Simulation summary

compound & theory & remark & adatom–surface-atom exchange energy [eV] \\
\hline
Ni monomer on Mo(100) & PBEsol & - & 0.034 \\
single Cu adatom on one pseudomorphic layer of Co grown on Rh(111) & PBEsol & the added element's arrangement is assumed & 0.226 \\
a single W adatom on Pt(111) under 3% of biaxial compression & r²SCAN+rVV10 & the program warned about an electronic state & -2.539 \\